At the HSE06 level, monoclinic ordered Cs0.25Na1.75S5 in Pm, No. 6 shows a magnetization M of 0.00 μ_B/atom.
At the r2SCAN level, monoclinic ScHfGe2N5 in C2/m, No. 12 shows a magnetization M of 0.00 μ_B/atom.
At the r2SCAN+rVV10 level, monoclinic Mo5P3 in P21/m, No. 11 shows a magnetization M of 0.00 μ_B/atom.
According to r2SCAN+rVV10, monoclinic YPtTiTe5 in P21/m, No. 11 has a magnetization M of 0.00 μ_B/atom.
According to r2SCAN, monoclinic Mg2Fe2Se5 in C2/m, No. 12 has a magnetization M of 0.00 μ_B/atom.
At the r2SCAN+U level, orthorhombic Fe3AlO6 in Pna21, No. 33 shows a magnetization M of 0.00 μ_B/atom.
At the r2SCAN level, orthorhombic Sc4Si3 in Pnma, No. 62 (remark: the magnetic order is undecided) shows a magnetization M of 0.11 μ_B/atom.
According to r2SCAN, tetragonal Sc2TiSi in I4/mmm, No. 139 has a magnetization M of 0.00 μ_B/atom.
At the r2SCAN level, monoclinic Zn3GaN3 in P21/c, No. 14 shows a magnetization M of 0.00 μ_B/atom.
According to r2SCAN+rVV10, RuSbTe4 in P21/c has a magnetization M of 0.00 μ_B/atom.
At the r2SCAN+U level, Mg5V3O8 in Amm2 shows a magnetization M of 0.00 μ_B/atom.
At the r2SCAN+U level, Ca4NiO5 in R-3m shows a magnetization M of 0.00 μ_B/atom.
At the r2SCAN+U+rVV10 level, rhombohedral Ni2SnRuO6 in R3, No. 146 shows a magnetization M of 0.20 μ_B/atom.
At the r2SCAN level, monoclinic WO2 in P21/c shows a magnetization M of 0.00 μ_B/atom.
According to r2SCAN, trigonal LaV2Cu2 in P-3m1, No. 164 (remark: the magnetic order is undecided) has a magnetization M of 0.07 μ_B/atom.
At the r2SCAN+D4 level, TeS2 in C2 shows a magnetization M of 0.00 μ_B/atom.
According to r2SCAN, tetragonal YMo2N3 in P4/mmm, No. 123 has a magnetization M of 0.00 μ_B/atom.
According to r2SCAN+rVV10, orthorhombic GeMo2O7 in Cmmm, No. 65 has a magnetization M of 0.00 μ_B/atom.
According to PBEsol, Li2CoN in Immm has a magnetization M of 0.00 μ_B/atom.
According to HSE06, orthorhombic Hf2N2S in Immm, No. 71 has a magnetization M of 0.00 μ_B/atom.
At the r2SCAN level, monoclinic Pa2CrSi2 in C2/m, No. 12 shows a magnetization M of 0.00 μ_B/atom.
According to r2SCAN, tetragonal SrCe5Ni3 in P4/mmm, No. 123 (remark: the magnetic order is undecided) has a magnetization M of 0.00 μ_B/atom.
According to r2SCAN, orthorhombic Y2ScFe6Os3B6 in C222, No. 21 has a magnetization M of 0.22 μ_B/atom.
At the r2SCAN level, BaGeO2(SO4) in P21/c shows a magnetization M of 0.00 μ_B/atom.
At the HSEsol level, orthorhombic Ba2ZnSb2 in Ibam, No. 72 shows a magnetization M of 0.00 μ_B/atom.
At the r2SCAN level, tetragonal Sc2TiN3 in I4/mmm, No. 139 shows a magnetization M of 0.00 μ_B/atom.
At the r2SCAN level, triclinic ScSi2O6 in P-1, No. 2 (remark: the magnetic order is undecided) shows a magnetization M of 0.06 μ_B/atom.
According to r2SCAN, monoclinic La3Mg4Sb5O21 in C2, No. 5 has a magnetization M of 0.00 μ_B/atom.
At the r2SCAN level, cubic BaB6 in Pm-3m, No. 221 shows a magnetization M of 0.00 μ_B/atom.
According to r2SCAN+U, CaMn2F6 in C2/c has a magnetization M of 0.00 μ_B/atom.
According to r2SCAN, tetragonal Ti2RuO in P4/nmm, No. 129 has a magnetization M of 0.00 μ_B/atom.
According to r2SCAN, tetragonal CrFeAl in P4/nmm, No. 129 has a magnetization M of 0.00 μ_B/atom.